First-principles data

A neutral v_Ge center in ordered Si₂.₅Ge₀.₅C₂ (No. 82) (40-atom cell, μi = μi(pure element)) was studied in DFT (PBE), where its formation energy equals 2.3 eV. Within r2SCAN+rVV10, a neutral v_Al center in ordered CuGa₀.₅Al₀.₅O₂ (No. 12) (referenced to the elemental phases, 32 atoms per supercell, biaxial ε∥ = +2.4% in (10-10)) (remark: doubtful: it includes the strain energy of another functional's geometry) is found to have a formation energy of 10.2 eV. A neutral Nb_Li center in ferroelectric lithium metaniobate (40-atom cell, μi = μi(pure element)) was studied in DFT (r2SCAN), where its formation energy equals 2.5 eV. Within DFT (PBEsol), a neutral N vacancy (site 3 of 6) in InAl5N6 (Cm) (36-atom cell, from the pure elements) is found to have a formation energy of 5.9 eV.